| crystal | symmetry | system | method | remark | result | observed |
|---|---|---|---|---|---|---|
| AgNaCl₂ (110) | #123 | 11.0 Å slab | DFT-PBEsol | - | ionization energy 5.07 eV | - |
| TaAs | I41md | (100) surface, 6.9 Å film | DFT-PBE | - | surface energy σ 2.17 J m-2 | - |
| 2H-tungsten disulphide | - | point defect Ga_{W}, +4.5% biaxial strain in the (0001) plane, 1/8 doping | hybrid DFT (HSE06) | - | calculated HOMO-LUMO gap 0.000 eV | - |
| Cu2IBr | P-4m2 | - | GFN1-xTB (tight binding) | - | calculated band-gap energy 2.35 eV | - |
| Ga₂AlInPAs₃ | #6 | - | PET-OMAD-S (machine-learned potential) | - | frequency of the highest optical mode at Γ in the computed cell 399.2 cm^-1; mixing energy relative to InGa₃PAs₃ and InAl₃PAs₃ in the Pm structure -2.613 meV atom⁻¹ | - |
| lead diiodide | #64 | two-dimensional crystal, thickness of 3 layers | rSCAN | - | hole effective mass (harmonic mean over directions) 0.986 m_e | - |
| TlCr₂ (100) | #139 | 7.6 Å slab | DFT-PBEsol | doubtful | E_vac − EF 4.06 eV | - |
| ZnSiCS | - | film, in (112̄0) orientation,, ~8 Å thick, indexed on the ordered crystal's axes, outermost S replaced by Se | DFT-PBEsol | - | E_vac − E_CBM 3.97 eV | - |
| Zn₃CdMgSe₅ (112̄0) | #160 | 4.1 Å slab | DFT-PBEsol | - | average nearest-neighbor distance 2.403 Å; vertical distance between the film's topmost and bottommost nuclei 2.829 Å; min. internuclear distance 2.365 Å | - |
| InAl2As3 | P3m1 | (11-20) surface, 8.3 Å film | DFT-PBE | - | calculated min. direct gap 1.403 eV | - |
| AlBNSb | R3m | neutral Sb vacancy, 28-atom cell | DFT-PBEsol | - | avg. 1NN radial relaxation around the defect (+ outward, − inward) -0.564 Å; largest atomic shift in the host crystal 1.220 Å | - |
| Ge₄Te₃Se | - | two-dimensional crystal | HSE06@PBE | - | ionization energy 4.51 eV | - |
| MgPbSSe (112̄0) | #160 | 8.0 Å slab | HSE06@PBE | - | calculated band-gap energy 2.43 eV | - |
| SnCu₂Au (110) | #63 | 10.0 Å slab | DFT-PBEsol | - | surface energy σ 0.79 J m-2 | - |
| NbTaNa₂O₆ | #5 | neutral point defect V_{Na} (site 2 of 2), pure-element reservoirs, 30-atom supercell | DFT-PBEsol | - | formation energy E_f 4.63 eV | - |
| 2H-aluminium nitride (101̄0) | - | 8.1 Å slab | PBE+D3(BJ) | - | ionization energy 5.64 eV | AlN (P63mc): ionisation energy = 9.5 eV (air-exposed epitaxial film, unchanged after sputter and anneal, synchrotron ARUPS) |
| PbSr₃Li₄N₄ | #121 | - | vdW-DF-C09 | - | hole effective mass (harmonic mean over directions) 2.243 m_e | - |
| MoS2 | - | Br substituting for S in a sheet, 1 in 24 | DFT-PBE | doubtful: it includes the strain energy of another functional's geometry | ΔE_sub 1.69 eV | - |
| Zn₃V (111) | #221 | 8.7 Å slab | AM05 | - | electronic DOS in a window of about ±0.2 eV centered on the Fermi energy 1.140 states/eV per atom | - |
| CrKP₂S₇ | #5 | point defect As_{S} (site 4 of 4), As doping level: 14.3% | DFT-PBE | - | total magnetic moment per cell 2 μB; highest spin moment of any atom 2.437 μB | - |
| NiAgCu2 | P4mm | - | DFT-PBEsol | - | bulk modulus 161 GPa | - |
| B1 magnesium selenide (110) | - | 7.8 Å slab | vdW-DF | - | surface energy σ 0.71 J m-2 | - |
| Ti₂WZrC₄ (112̄0) | #166 | 7.8 Å slab | DFT-PBEsol | - | electronic DOS in a window of about ±0.2 eV centered on the Fermi energy 0.336 states/eV per atom | - |
| HfTi3Si4 | Pm | neutral Si vacancy (site 3 of 4), 32-atom cell | optB88-vdW | - | electronic DOS in a window of about ±0.4 eV centered on the Fermi energy 0.536 states/eV per atom | - |